First-principles data

non-crystalline Ga2O3, O atom (bonded to 3 Ga; 2.44 Å from the defect) at an O vacancy (charge +2; the missing O was bonded to 3 Ga; nearest metals Ga at 1.4 Å, Ga at 2.0 Å, Ga at 2.3 Å, Ga at 2.7 Å and Ga at 3.3 Å) by LAK on r2SCAN geometries (remark: such values missed their lab check; a learned potential made the glass) -> oxygen-17 quadrupolar coupling C_Q 5.89 MHz
amorphous In-Ga oxide (In:Ga = 1:2), O atom (bonded to 1 In and 2 Ga; 3.05 Å from the defect) at an O vacancy (charge +2; the missing O was bonded to 3 In and 1 Ga; nearest metals In at 2.3 Å, In at 2.3 Å, Ga at 2.5 Å, In at 2.9 Å and Ga at 3.6 Å) by LAK on r2SCAN geometries (remark: such values missed their lab check; a learned potential made the glass; includes a lasting rearrangement of the glass) -> oxygen-17 quadrupolar coupling C_Q 4.99 MHz
amorphous Ga-Zn oxide (Ga:Zn = 2:1), O atom (bonded to 2 Ga and 1 Zn; 3.17 Å from the defect) at interstitial H (charge -1; as a hydroxyl; nearest metals Zn at 2.3 Å, Ga at 2.5 Å, Ga at 3.1 Å, Zn at 3.4 Å and Ga at 3.4 Å) by LAK on r2SCAN geometries (remark: such values missed their lab check; a learned potential made the glass; metals trap two of the electrons) -> oxygen-17 quadrupolar coupling C_Q 5.14 MHz
non-crystalline In–Ga–Zn oxide with [In]:[Ga]:[Zn] = 1:1:4, O atom (bonded to 4 Zn; 3.03 Å from the defect) at an O vacancy (charge 0; the missing O was bonded to 4 Zn; nearest metals Zn at 1.6 Å, Zn at 1.7 Å, Zn at 1.8 Å, Zn at 1.8 Å and Ga at 3.5 Å) by r²SCAN (remark: such values missed their lab check; a learned potential made the glass) -> oxygen-17 quadrupolar coupling C_Q 3.21 MHz, EFG asymmetry parameter η 0.44
amorphous indium gallium oxide with an atomic In:Ga ratio of 1:1, O atom (bonded to 3 In and 1 Ga; 3.43 Å from the defect) at interstitial H (charge +1; as a hydroxyl; nearest metals In at 2.7 Å, In at 2.7 Å, In at 2.8 Å, Ga at 3.0 Å and Ga at 3.4 Å) by HSE06 on r2SCAN geometries (remark: such values missed their lab check; a learned potential made the glass; the sign means little, as η is near 1) -> oxygen-17 quadrupolar coupling C_Q 2.85 MHz
non-crystalline In–Ga–Zn oxide with [In]:[Ga]:[Zn] = 2:3:1, O atom (bonded to 1 In and 2 Ga; 2.72 Å from the defect) at an O vacancy (charge 0; the missing O was bonded to 1 In, 1 Ga and 1 Zn; nearest metals In at 1.8 Å, Ga at 2.0 Å, Zn at 2.2 Å, In at 3.3 Å and In at 3.5 Å) by r²SCAN (remark: such values missed their lab check; a learned potential made the glass; includes a lasting rearrangement of the glass) -> oxygen-17 quadrupolar coupling C_Q 5.30 MHz, EFG asymmetry parameter η 0.31
amorphous Ga-Zn oxide (Ga:Zn = 1:5), O atom (bonded to 4 Zn; 2.59 Å from the defect) at an O vacancy (charge 0; the missing O was bonded to 4 Zn; nearest metals Zn at 1.3 Å, Zn at 1.7 Å, Zn at 1.8 Å, Zn at 2.9 Å and Zn at 3.5 Å) by HSE06 on r2SCAN geometries (remark: such values missed their lab check; a learned potential made the glass) -> oxygen-17 quadrupolar coupling C_Q -1.96 MHz
amorphous In-Ga-Zn oxide (In:Ga:Zn = 3:2:1), O atom (of a hydroxyl; neighbours In at 2.20 Å (which has 6 O), In at 2.21 Å (5 O); H at 1.002 Å; 1.0 Å from the defect) at interstitial H (charge +1; as a hydroxyl; nearest metals In at 2.4 Å, In at 2.6 Å, Ga at 3.0 Å, In at 3.1 Å and In at 3.3 Å) by r²SCAN (remark: such values missed their lab check; a learned potential made the glass) -> oxygen-17 quadrupolar coupling C_Q 4.88 MHz, EFG asymmetry parameter η 0.60
non-crystalline In–Ga–Zn oxide with [In]:[Ga]:[Zn] = 4:1:1, O atom (bonded to 3 In; 2.15 Å from the defect) at interstitial H (charge -1; as a hydroxyl; nearest metals In at 2.6 Å, In at 2.7 Å, In at 2.8 Å, Zn at 3.2 Å and In at 3.2 Å) by r²SCAN (remark: such values missed their lab check; a learned potential made the glass; it may ionize in a larger cell; metals trap two of the electrons, and in HSE06 such forms are almost never as stable as charge +1) -> oxygen-17 quadrupolar coupling C_Q 3.08 MHz, EFG asymmetry parameter η 0.78
amorphous Ga-Zn oxide (Ga:Zn = 5:1), O atom (bonded to 3 Ga; 3.11 Å from the defect) at interstitial H (charge -1; as a hydroxyl; nearest metals Ga at 2.3 Å, Ga at 2.5 Å, Ga at 2.6 Å, Zn at 2.7 Å and Ga at 2.9 Å) by r²SCAN (remark: such values missed their lab check; a learned potential made the glass; metals trap two of the electrons) -> oxygen-17 quadrupolar coupling C_Q 5.80 MHz, EFG asymmetry parameter η 0.27
amorphous indium gallium oxide with an atomic In:Ga ratio of 3:1, O atom (bonded to 3 In at 2.07 to 2.14 Å) (the higher in coupling of 2 such), sample 5, generated by quenching, no defect introduced by HSE06 on r2SCAN geometries (remark: such values missed their lab check; a learned potential made the glass) -> oxygen-17 quadrupolar coupling C_Q 6.39 MHz
InGaZnO4 quenched into the amorphous state at 3 K ps⁻¹, O atom (bonded to 1 In and 3 Zn; 3.30 Å from the defect) at interstitial H (charge -1; as a hydroxyl; nearest metals Zn at 2.5 Å, In at 2.5 Å, Zn at 2.5 Å, In at 2.6 Å and Zn at 2.6 Å) by LAK on r2SCAN geometries (remark: such values missed their lab check; a learned potential made the glass; it may ionize in a larger cell; metals trap two of the electrons, and in HSE06 such forms are almost never as stable as charge +1; includes a lasting rearrangement of the glass) -> oxygen-17 quadrupolar coupling C_Q 3.97 MHz
amorphous In-Ga-Zn oxide (In:Ga:Zn = 3:1:1), O atom (bonded to 4 In; 2.72 Å from the defect) at interstitial H (charge -1; as H on metal; nearest metals Ga at 1.8 Å, In at 1.9 Å, Zn at 3.0 Å, In at 3.4 Å and In at 3.4 Å) by HSE06 on r2SCAN geometries (remark: such values missed their lab check; a learned potential made the glass; usually not the lowest form at this charge) -> oxygen-17 quadrupolar coupling C_Q 2.46 MHz
amorphous Ga-Zn oxide (Ga:Zn = 1:1), O atom (bonded to 2 Ga and 1 Zn; 3.23 Å from the defect) at an O vacancy (charge 0; the missing O was bonded to 1 Ga and 3 Zn; nearest metals Zn at 1.6 Å, Zn at 1.6 Å, Zn at 1.9 Å, Ga at 2.2 Å and Ga at 3.2 Å) by HSE06 on r2SCAN geometries (remark: such values missed their lab check; a learned potential made the glass) -> oxygen-17 quadrupolar coupling C_Q 5.53 MHz
non-crystalline In–Ga–Zn oxide with [In]:[Ga]:[Zn] = 1:3:6, O atom (bonded to 1 In and 3 Zn; 3.11 Å from the defect) at interstitial H (charge -1; as H on metal; nearest metals Zn at 1.7 Å, Zn at 1.7 Å, Ga at 2.9 Å, Zn at 3.1 Å and Ga at 3.4 Å) by HSE06 on r2SCAN geometries (remark: such values missed their lab check; a learned potential made the glass; usually not the lowest form at this charge; the sign means little, as η is near 1) -> oxygen-17 quadrupolar coupling C_Q -2.04 MHz
non-crystalline In–Ga–Zn oxide with [In]:[Ga]:[Zn] = 5:1:3, O atom (bonded to 2 In and 2 Zn; 2.84 Å from the defect) at an O vacancy with one H 2.5 Å away (charge -1; as H on metal; the missing O was bonded to 3 In and 1 Zn; the metals nearest to the vacant site are In at 1.6 Å, In at 1.8 Å, Zn at 2.7 Å, In at 2.7 Å and In at 3.3 Å) by r²SCAN (remark: such values missed their lab check; a learned potential made the glass; metals trap two of the electrons, and in HSE06 such forms are almost never as stable as charge +1) -> oxygen-17 quadrupolar coupling C_Q 2.32 MHz, EFG asymmetry parameter η 0.56
amorphous indium zinc oxide with an atomic In:Zn ratio of 1:1, O atom (bonded to 2 In and 2 Zn; 2.82 Å from the defect) at an O vacancy holding one H (charge -1; as H on metal; the missing O was bonded to 3 In; nearest metals In at 2.1 Å, In at 2.2 Å, In at 2.3 Å, Zn at 3.1 Å and Zn at 3.2 Å) by HSE06 on r2SCAN geometries (remark: such values missed their lab check; a learned potential made the glass; it may ionize in a larger cell; metals trap two of the electrons, and in HSE06 such forms are almost never as stable as charge +1) -> oxygen-17 quadrupolar coupling C_Q 2.15 MHz
non-crystalline In–Ga–Zn oxide with [In]:[Ga]:[Zn] = 1:4:1, O atom (bonded to 1 In and 2 Ga; 3.54 Å from the defect) at interstitial H (charge -1; as H on metal; nearest metals Ga at 1.6 Å, Ga at 2.1 Å, In at 3.1 Å, Ga at 3.3 Å and Ga at 3.4 Å) by LAK on r2SCAN geometries (remark: such values missed their lab check; a learned potential made the glass; usually not the lowest form at this charge; includes a lasting rearrangement of the glass) -> oxygen-17 quadrupolar coupling C_Q 3.54 MHz
amorphous indium gallium oxide with an atomic In:Ga ratio of 1:5, O atom (bonded to 1 In and 2 Ga; to 1 In and 3 Ga without the defect; 2.95 Å from the defect) at interstitial H (charge -1; as a hydroxyl; nearest metals Ga at 2.2 Å, Ga at 2.3 Å, In at 2.7 Å, Ga at 3.3 Å and Ga at 3.6 Å) by LAK on r2SCAN geometries (remark: such values missed their lab check; a learned potential made the glass; the structure isn't a minimum in HSE06; it may ionize in a larger cell; metals trap two of the electrons, and in HSE06 such forms are almost never as stable as charge +1) -> oxygen-17 quadrupolar coupling C_Q 4.95 MHz
amorphous In-Zn oxide (In:Zn = 1:5), O atom (bonded to 4 Zn; 3.08 Å from the defect) at interstitial H (charge -1; as a hydroxyl; nearest metals Zn at 2.0 Å, Zn at 2.3 Å, Zn at 2.5 Å, Zn at 2.5 Å and Zn at 2.8 Å) by r²SCAN (remark: such values missed their lab check; a learned potential made the glass; it may ionize in a larger cell; metals trap two of the electrons, and in HSE06 such forms are almost never as stable as charge +1) -> oxygen-17 quadrupolar coupling C_Q 3.23 MHz, EFG asymmetry parameter η 0.29
non-crystalline In–Ga–Zn oxide with [In]:[Ga]:[Zn] = 1:2:1, O atom (bonded to 3 Ga and 1 Zn; to 3 Ga without the defect; 3.24 Å from the defect) at an O vacancy (charge 0; the missing O was bonded to 1 In and 2 Ga; nearest metals Ga at 1.6 Å, In at 1.9 Å, Ga at 2.4 Å, Zn at 2.8 Å and In at 3.6 Å) by r²SCAN (remark: such values missed their lab check; a learned potential made the glass) -> oxygen-17 quadrupolar coupling C_Q 4.80 MHz, EFG asymmetry parameter η 0.75
amorphous indium gallium oxide with an atomic In:Ga ratio of 2:1, O atom (bonded to 2 In and 1 Ga; 2.89 Å from the defect) at interstitial H (charge -1; as a hydroxyl; nearest metals Ga at 2.5 Å, In at 2.6 Å, In at 2.7 Å, Ga at 2.8 Å and In at 3.5 Å) by HSE06 on r2SCAN geometries (remark: such values missed their lab check; a learned potential made the glass; it may ionize in a larger cell; metals trap two of the electrons, and in HSE06 such forms are almost never as stable as charge +1) -> oxygen-17 quadrupolar coupling C_Q 6.11 MHz
non-crystalline In–Ga–Zn oxide with [In]:[Ga]:[Zn] = 2:1:3, O atom (bonded to 2 In, 1 Ga and 1 Zn; 3.83 Å from the defect) at interstitial H (charge -1; as H on metal; nearest metals Zn at 1.6 Å, In at 1.9 Å, Zn at 2.4 Å, Zn at 2.5 Å and Ga at 2.9 Å) by HSE06 on r2SCAN geometries (remark: such values missed their lab check; a learned potential made the glass; usually not the lowest form at this charge) -> oxygen-17 quadrupolar coupling C_Q 3.53 MHz
amorphous Ga-Zn oxide (Ga:Zn = 1:2), O atom (bonded to 1 Ga and 3 Zn at 1.87 to 2.18 Å) (the lower in coupling of 2 such), defect-free, quenched sample 4 by HSE06 on r2SCAN geometries (remark: such values missed their lab check; a learned potential made the glass) -> oxygen-17 quadrupolar coupling C_Q -2.57 MHz
amorphous indium zinc oxide with an atomic In:Zn ratio of 2:1, O atom (bonded to 2 In and 2 Zn at 2.00 to 2.25 Å), sample 5, generated by quenching, no defect introduced by HSE06 on r2SCAN geometries (remark: such values missed their lab check; a learned potential made the glass) -> oxygen-17 quadrupolar coupling C_Q 1.91 MHz
non-crystalline In–Ga–Zn oxide with [In]:[Ga]:[Zn] = 2:1:2, O atom (bonded to 1 In and 3 Zn; 3.55 Å from the defect) at two interstitial H from a split H2 (charge 0; as one H on metal and a hydroxyl; the metals nearest to either H are Zn at 1.6 Å, In at 2.7 Å, In at 2.8 Å, Zn at 2.8 Å and In at 3.1 Å) by r²SCAN (remark: such values missed their lab check; a learned potential made the glass) -> oxygen-17 quadrupolar coupling C_Q 3.09 MHz, EFG asymmetry parameter η 0.47
amorphous In-Zn oxide (In:Zn = 5:1), O atom (bonded to 3 In; 3.36 Å from the defect) at interstitial H (charge -1; as a hydroxyl; nearest metals In at 2.5 Å, In at 2.5 Å, In at 2.6 Å, In at 2.9 Å and In at 2.9 Å) by LAK on r2SCAN geometries (remark: such values missed their lab check; a learned potential made the glass; the structure isn't a minimum in HSE06; it may ionize in a larger cell; metals trap two of the electrons, and in HSE06 such forms are almost never as stable as charge +1; includes a lasting rearrangement of the glass) -> oxygen-17 quadrupolar coupling C_Q 5.06 MHz